hexagonal La2O3 in P-3m1, Sc at the La position (Sc_La), net spin 1 μB at charge +1 and 0 μB at charge 0 by hybrid DFT (HSE06) (remark: the host itself traps this carrier about as well) -> (0/+) charge transition level above the VBM 0.58 eV, (0/+) charge transition level below the CBM 4.66 eV
ordered Hf0.5Zr0.5O2 in Pc, F at the O position (F_O), on the O site with 1 Hf + 2 Zr neighbours at a mean 2.11 Å, net spin 0 μB at charge +1 and 1 μB at charge 0, in a metastable form at charge +1 by hybrid DFT (HSE06) -> (0/+) charge transition level above the VBM 5.25 eV, (0/+) charge transition level below the CBM 0.37 eV
ordered Mg0.25Zn0.75Se in P-43m, Na at the Zn position (Na_Zn), an ordered alloy by DD-RSH-CAM (remark: a lower state may be missing; a charge may not be stable; this method missed its lab check) -> (0/+) charge transition level above the VBM 0.35 eV, (0/+) charge transition level below the CBM 3.03 eV, (−/0) charge transition level above the VBM 0.51 eV, (−/0) charge transition level below the CBM 2.87 eV
ordered Ga0.25Al0.75P in P-43m, Zn at the Al position (Zn_Al), an ordered alloy by DD-RSH-CAM (remark: not converged with the cell's size; this method missed its lab check) -> (−/0) charge transition level above the VBM 0.15 eV, (−/0) charge transition level below the CBM 2.31 eV
ordered In0.25Al0.75P in P-43m, Ru at the Al position (Ru_Al), an ordered alloy by DD-RSH-CAM (remark: less sure for a partly filled d or f shell) -> (0/+) charge transition level above the VBM 0.95 eV, (0/+) charge transition level below the CBM 1.59 eV, (−/0) charge transition level above the VBM 1.71 eV, (−/0) charge transition level below the CBM 0.84 eV
an extra Ge atom in amorphous Si4O5N2, mean over cells' lowest sites by r²SCAN+rVV10 on r²SCAN geometries (remark: not checked against measurements; a learned potential made the glass; charge or spin leaves the guest in some cells) -> (+/2+) charge transition level above the VBM 1.52 eV, (0/+) charge transition level above the VBM 1.71 eV
BN in F-43m, Mn at the B position (Mn_B), net spin 1 μB at charge +1 and 2 μB at charge 0, in a metastable form at charge 0 by hybrid DFT (HSE06) (remark: a lower electronic state was found) -> (0/+) charge transition level above the VBM 2.30 eV, (0/+) charge transition level below the CBM 3.48 eV
ordered Mg0.75Cd0.25Te in P-43m, Cu at the Cd position (Cu_Cd), an ordered alloy by hybrid DFT (HSE06) (remark: spin-orbit coupling matters here, and is left out; less sure for a partly filled d or f shell; the host's gap may be too narrow; this method missed its lab check) -> (−/0) charge transition level above the VBM 0.69 eV, (−/0) charge transition level below the CBM 2.07 eV
cubic diamond (C), nitrogen–vacancy centre (V_C–N_C), net spin 1 μB at charge 0 and 2 μB at charge -1 by hybrid DFT (HSE06) (remark: may be a broken-symmetry spin state) -> (−/0) charge transition level above the VBM 2.61 eV, (−/0) charge transition level below the CBM 2.69 eV
ordered Sc0.125Al0.875N in Cm, interstitial Pd (Pd_i), an ordered alloy by G0W0@r²SCAN + r²SCAN relaxation energies (remark: a lower state may be missing; less sure for a partly filled d or f shell; an unsure finite-size correction; the carriers may be the host's own; a charge may not be stable; the host's gap may be too narrow; not converged with the cell's size; not checked against measurements) -> (3+/4+) charge transition level above the VBM 0.55 eV
zinc-blende GaAs, interstitial As (As_i), net spin 0 μB at charge +1 and 1 μB at charge 0, in a metastable form at charge 0 by DD-r²SCAN -> (0/+) charge transition level above the VBM 0.99 eV, (0/+) charge transition level below the CBM 0.36 eV
rhombohedral LaAlO3 in R-3c, Sb on Al's site, in its lowest form at each charge by DD-r²SCAN (remark: not checked against measurements) -> (0/2+) charge transition level above the VBM 5.14 eV